Calculated properties

Q: What does PBEsol give for Cd$_{2}$PbK$_{2}$Te$_{4}$ (#12) (+2% [100] uniaxial strain, lateral dimensions fixed)?
A: The uniaxial normal stress (compression negative) is 0.819 GPa.

Task: estimate the PBEsol result for Ir$_{3}$Fe (#221) (-1.6% strain applied along the [001] axis).
Answer: uniaxial normal stress (compression negative) -6.203 GPa